DFT results

Ag2Cu3(101) slab (P4/nmm), 11.3 Å film | PBEsol | surface energy: 1.50 J/m²
Zn2GeTe4(101) slab (I-42m), 10.6 Å film | HSEsol | calculated band gap: 1.75 eV
CaSn2Bi2 (Cmcm), neutral Bi interstitial, 30-atom cell | HSE06 | density of states within about 0.4 eV of the Fermi level: 0.419 states/eV per atom
SrNiCuSi (P-6m2), (11-20) surface, 8.1 Å film | HISS (remark: doubtful: it includes the strain energy of another functional's geometry) | surface energy: 1.15 J/m²